Computed values

r²SCAN predicts that an isolated Re impurity in Fe7V6 (R-3m) has a heat of solution of Re of -0.27 eV, a heat of solution of Re at saturation of 0.80 eV and a change of volume by one atom of Re of 1.6 Å³.